| compound | symmetry | system | method | remark | result |
|---|---|---|---|---|---|
| cubic indium oxide | - | yttrium incorporated on the indium sublattice (YIn), In(C2) site, q = +2 | r²SCAN | - | displacement of Y from the lattice site 0.22 Å |
| amorphous In-Ga-Zn-O (In:Ga:Zn = 2:3:1) | - | O atom (bonded to 2 In and 1 Ga at 1.82 to 2.13 Å), defect-free, melt-quenched sample 4 | r²SCAN | such values missed their lab check; a learned potential made the glass | quadrupole coupling C_Q of ¹⁷O 5.15 MHz; field-gradient asymmetry η 0.41 |
| CH$_3$OH* → CH$_2$OH* + H* on Ru(10$\bar{1}$5) precovered with 8.9 CO/nm² | - | periodic surface cell of 1.35 square nanometres | rev-vdW-DF2 | not checked against measurements; the search may have missed a lower arrangement of the layer | reaction energy (each species adsorbed separately) 0.17 eV |
| freestanding (110)-oriented rutile GeO$_2$ (P42/mnm) film 6 cation layers thick | - | Sc-doped on Ge sites in a 2×1 cell, 2 Sc and 1 O vacancy per 36 Å² cell, bare, dopants in the middle layers | r2SCAN+rVV10 | not checked against measurements | mean change on doping in the bond vectors of cation layer 1 (counted from the surface, mean of both faces) 0.01 Å; mean change on doping in the bond vectors of cation layer 2 (counted from the surface, mean of both faces) 0.04 Å; mean change on doping in the bond vectors of cation layer 3 (counted from the surface, mean of both faces) 0.32 Å |
| third intermediate in the aqueous cleavage of the Ge-Ge bond of Ge(OH)3-GeH3 (a cluster model of germanium) by water (helped by H3PO4) | - | 3 further explicit waters, etchant at 1 mol/L, associative path; at this point: adduct | ωB97M-V/SMD//B3LYP-D4 | - | Ge-Ge Wiberg bond order (bond to the leaving group) 0.90; intrinsic atomic orbital charge on the central Ge 1.33 e; intrinsic atomic orbital charge on the leaving Ge 0.27 e |
| dissociation of adsorbed SiBrI into SiBr* and I* on Si-terminated Mo$_5$Si$_3$(110) | - | - | r2SCAN+rVV10//rev-vdW-DF2 | the same calculation in rev-vdW-DF2 missed its lab check | activation barrier from the adsorbed reactant 0.32 eV |
| rhombohedral LaAlO3 | R-3c | interstitial N | HSE06 | a lower state may be missing; the guest may have taken a host atom's site; a further charge may be stable; this method missed its lab check | lowest stable charge -3 e |
| amorphous In-Ga-Zn-O (In:Ga:Zn = 1:3:6) | - | O atom (neighbours Ga at 1.85 Å (which has 4 O), Zn at 2.01 Å (3 O), Zn at 2.07 Å (5 O), Ga at 2.13 Å (5 O); 2.76 Å from the defect) at an O vacancy (charge 0; the missing O was bonded to 1 Ga and 3 Zn; nearest metals Zn at 1.7 Å, Zn at 1.7 Å, Zn at 1.9 Å, Ga at 2.1 Å and Ga at 3.3 Å), smeared by 1 eV, energy axis anchored to the peak position measured for ZnO | LAK with a full core hole on r2SCAN geometries | such values missed their lab check; a learned potential made the glass | onset of the O K-edge absorption (where the cross-section reaches 0.25 Mb) 531.92 eV; centroid of the O K-edge absorption (over 528 to 548 eV) 538.60 eV; peak energy of the O K-edge absorption (1st of 3 peaks) 534.1 eV; peak energy of the O K-edge absorption (2nd of 3 peaks) 539.9 eV; peak energy of the O K-edge absorption (3rd of 3 peaks) 546.3 eV |
| shorted MIM capacitor with a wurtzite AlN(0001) dielectric and Pt(111) electrodes | - | 8 cation planes thick, fcc Pt strained to fit the film, abrupt single-domain model, with 1/3 N added for each outermost cation at its top interface | LDA on r2SCAN+rVV10 geometries | not checked against measurements; an electrode reconstructed | difference between the polarities in the two interfaces' mean electron barrier (polarized up minus down) 0.20 eV; energy difference between the polarities (polarized up minus down) 0.10 J/m² |
| anatase titanium dioxide | - | cobalt incorporated on the titanium sublattice (CoTi), net magnetization 3 μB (q = +2), 2 μB (q = +1), metastable geometry for q = +1 | HISS | the same atoms are lower as another defect; the spin is unsure | mass-weighted displacement ΔQ between the charge states (+2/+1) 1.46 amu^½ Å; largest displacement of an atom between the charge states (+2/+1) 0.09 Å |
| otherwise clean GaN(10$\bar{1}$0) containing one In in the nearest equivalent top site not bonded to the site | - | reaction CH3* + H* → CH4(g) (recombinative desorption) at two bonded surface atoms (Ga-CH3 and N-H), 1.32 nm² simulation cell | transition-state theory on r2SCAN+rVV10 | this method missed its lab check on barriers | log10 of the rate constant of crossing the barrier in s⁻¹ (700 °C) 1.4; log10 of the rate constant of crossing the barrier in s⁻¹ (900 °C) 3.4; log10 of the rate constant of crossing the barrier in s⁻¹ (1100 °C) 4.9 |
| the gas-phase protolysis MoHCp(CO)3 + HCOOH → MoH(HCOO)(CO)3 + CpH | - | - | ωB97M-V//ωB97X-D3(BJ) | - | Eckart tunneling factor at the highest transition state (100 °C) 3.8; Eckart tunneling factor at the highest transition state (200 °C) 2.2; Eckart tunneling factor at the highest transition state (300 °C) 1.7; Eckart tunneling factor at the highest transition state (400 °C) 1.5 |
| the aqueous oxidation of the Si-Ge bond of SiH2(OH)-GeH3 (a cluster model of SiGe) by H2O2 with F⁻ | - | 3 further explicit waters, etchant at 1 mol/L, its parts already together, multistep oxidation | ωB97M-V/SMD//B3LYP-D4 | this method missed its lab check | Gibbs energy of the product complex relative to the separated reactants (25 °C) -447.4 kJ/mol |
| the aqueous cleavage of the Si-Si bond of SiF3-Si(SiH3)2GeH3 (a cluster model of SiGe) by F⁻ | - | 3 further explicit waters, etchant at 1 mol/L, associative path | LC-ωPBE-D3(BJ)/SMD//B3LYP-D4 | this method missed its lab check; the vibrations don't confirm a saddle | Gibbs energy of the third transition state relative to the separated reactants (Si-Si breaks, 25 °C) 44.4 kJ/mol |
| PtSSe on HfS$_2$ with the S plane at the interface (S-Pt-Se upward), sliding from AbC AcB to AbC BaC stacking | - | sites labeled bottom to top, uppercase for anions and lowercase for cations, strained to the same lattice parameter | LDA | not checked against measurements | lattice constant 3.580 Å; change in the electrostatic potential step (vacuum above minus below) -180.6 mV; switchable 2D polarization (half the magnitude of the change in the vertical dipole per area) 0.800 pC/m; sliding barrier (out of AbC AcB stacking) 22.33 meV per unit cell; sliding barrier per area (out of AbC AcB stacking) 2.012 meV/Å²; sliding barrier (out of AbC BaC stacking) 10.29 meV per unit cell |
| the aqueous cleavage of the Si-O bond of Si(OH)3-OSn(OH)3 (a cluster model of a silicate of Sn) by H3PO4 | - | 3 further explicit waters, etchant at 1 mol/L, associative path | ωB97M-V/C-PCM//B3LYP-D4 | this method missed its lab check; the metal has fewer neighbors than in many solids, so may react far more easily than its film; the metal may hold too few waters; forms with a further bridge, which can be much lower, were left out | Gibbs energy barrier at 25 °C (largest rise from the reactants or any minimum reached first) 62.2 kJ/mol; log10 of the Eyring rate per bond in s⁻¹ (25 °C, 1 mol/L of etchant) 1.9 |
| monoclinic hafnium oxide | - | hydrogen-tantalum pair ($\mathrm{H_{i}}$–$\mathrm{Ta_{Hf}}$), charge -1, spin 1/2, about C1 symmetry, nucleus: Hf with 7 O at 2.01 to 2.28 Å, 3.9 Å from the atom with the most spin | PBEsol on HSE06 geometries | - | net spin on the atom (in its Voronoi cell) 0.011 electrons |
| HfO$_2$:(La,Mo) in the polar Pca2₁ phase, on 12.5% and 6.25% of cation sites respectively | - | stress-free, Hf$_{26}$La$_4$Mo$_2$O$_{64}$ SQS supercell, one configuration | HSE06 | not checked against measurements | calculated band gap (counting any defect levels) 3.3 eV |
| P-doped Σ13 (510)[001] symmetric tilt grain boundary in fcc Cu | - | solute coverage of one atom per 0.98 nm² | r²SCAN | not checked against measurements | free-surface segregation energy from a substitutional site in bulk Cu (negative if bound) (solute left where the cleavage finds it) -1.59 eV |
| YAl$_3$N$_4$ | Cm, monoclinic | oxygen in an interstitial position ($\mathrm{O_{i}}$), ordered alloy | HSE06 | - | distance from the O atom to its nearest neighbour, Al (charge +2) 1.74 Å |
| V_N near the HfO$_2$/GaN(0001) interface | - | depth 0.9 Å in GaN, interface 2 = N-polar (000$\bar{1}$) GaN meeting HfO$_2$, 3 Ga + 1 Hf nearest neighbours | HISS | one site in one model; shallow levels aren't counted; the defect moves or rebonds away from this site; includes a wider rearrangement of the stack | stable charge with the Fermi level at the VBM of GaN 3 e; stable charge with the Fermi level at the CBM of GaN -1 e |
| wurtzite GaN | P63mc | interstitial Fe, charge +2, 4 unpaired electrons, no free-carrier scattering, 1e20 defects/cm³, 300 K, relaxation-time approximation | HSE06 (partly with r2SCAN force constants) + T-matrix and Boltzmann transport | the same calculation in r2SCAN missed its lab check on dopants that give free carriers; the defect's scattering is probably a little low; leaves out scattering by the defect's spin or reorientation; the force constants are rough | phonon frequency (below which 50% of the heat is carried) 1.6 THz; phonon mean free path (below which 50% of the heat is carried) 1200 nm |
| boundary diffusion of W along the Σ13 (431)[$\bar{1}$11] symmetric tilt GB in body-centered cubic Mo | - | - | RPBE | the same calculation in r2SCAN missed its lab check | energy of the substitutional W above the most stable state of W there 0.00 eV; energy of the pair of substitutional W and a vacancy on Mo sites above the most stable state of W there 1.64 eV; energy of the W interstitial or interstitialcy above the most stable state of W there 2.07 eV |
| cobalt disilicide (CoSi$_2$) | Fm$\bar{3}$m, cubic | free-standing (111) slab, 0.61 nm thick,, 6-atomic-layer slab, both surfaces Si-terminated, unrelaxed spacing of 0.77 Å to the subsurface Co layer, ordered F adlayer (8.2 atoms/nm²) on the top surface, T = 300 K, transport along [1$\bar{2}$1] | PBEsol on rescaled r2SCAN geometries | not checked against measurements | ballistic conductance per width (Fermi level shifted by +0.1 eV) 3.99 G₀/nm |
| cubic scandium oxide | - | vacancy-magnesium pair (VSc–MgSc), in the most stable geometry along its diffusion pathway | r²SCAN | the pair may not be bound; a rival form or path lies close; an unsure charge correction; not checked against measurements | relaxation volume (charge -4, Fermi level at the valence band top) 11.1 Å³; relaxation volume (charge -4, Fermi level at the conduction band bottom) 5.8 Å³ |
| the first intermediate in the aqueous cleavage of the Ge-Ge bond of GeH(OH)2-GeH3 (a cluster model of germanium) by water (helped by NH3) | - | 3 further explicit waters, etchant at 1 mol/L, associative path; at this point: adduct | B3LYP-D4/C-PCM | - | Ge-Ge distance (bond to the leaving group) 2.441 Å |
| uncovered (10$\bar{1}$0) surface of hexagonal wurtzite-type ZnO | - | ordered monolayer of the thiol C7H8S (R-SH → RS* + H*, R = benzyl, H* on a surface anion), areal density 3.98 nm⁻², 2-molecule supercell | rev-vdW-DF2 | this kind of calculation missed its lab check | monolayer thickness (from the uncoated surface's top atom to the molecules', not counting H) 6.6 Å |
| clean Au(111) surface | - | Cl atom (bonded to 3 Au of the surface) of the adsorbed product of the step MoO2Cl2 → MoO2Cl* + Cl*, surface coverage 0.86 nm⁻² | r2SCAN ΔSCF on r2SCAN+rVV10 geometries | not checked against measurements; the real surface's full reconstruction is left out; the product may have lower forms | core-level Cl 2p3/2 binding-energy shift (relative to Cl bonded to Mo in gaseous MoO2Cl2, after adding the adsorbate-free surface's work function) -3.90 eV; initial-state part of the Cl 2p3/2 shift (relative to Cl bonded to Mo in gaseous MoO2Cl2, after adding the adsorbate-free surface's work function) -0.66 eV; final-state (screening) part of the Cl 2p3/2 shift (relative to Cl bonded to Mo in gaseous MoO2Cl2, after adding the adsorbate-free surface's work function) -3.24 eV |
| Pb/InSe monolayer with one upper-face Se monovacancy (one Pb atom, no substrate) | - | adsorption from the upper side, relaxed | r2SCAN+rVV10 | - | Bader charge of Pb 0.16 e; Hirshfeld moment of Pb 0.82 μB; net spin moment 2 μB; shortest Pb-In distance 3.08 Å |
| gallium antimonide (GaSb) | F$\bar{4}$3m, cubic | under (110)[1$\bar{1}$0] shear, all other stress components relaxed | r²SCAN | on a coarse k-mesh that may miss the band edges | band gap (at r2SCAN's highest stress) 0.00 eV |
| OH-terminated α-cristobalite SiO$_2$(101) bearing 4.9 single Si–OH groups per square nanometer | - | C atom (in C8H19HfN2; bonded to 3 H and C; one of 4 alike) of the adsorbed product of the step O-Hf(NEt2)3* → O-Hf(NEt2)(NEtCHMe)* + HNEt2 (earlier: Hf(NEt2)4 binds at O-H and loses NEt2 as HNEt2), surface coverage 0.61 nm⁻² | HSE06 ΔSCF on r2SCAN+rVV10 geometries | not checked against measurements; the product may have lower forms | core-level C 1s binding-energy shift (relative to C bonded to 3 H and C in gaseous Hf(NEt2)4) -0.15 eV |
| reaction Ir(MeCp)(cod)* → Ir(cod)* + (MeCp)* on Ir(211) precovered with 7.7 NH per nm² | - | 1.82 nm² cell, cod: 1,5-cyclooctadiene | harmonic transition-state theory on optB88-vdW//rev-vdW-DF2 | the same calculation in rev-vdW-DF2 missed its lab check on clean surfaces' barriers; may be too fast, as any rise to the separated fragments isn't counted | log10 of the forward rate constant in s⁻¹ (200 °C) -1.6; log10 of the forward rate constant in s⁻¹ (300 °C) 0.3; log10 of the forward rate constant in s⁻¹ (400 °C) 1.6 |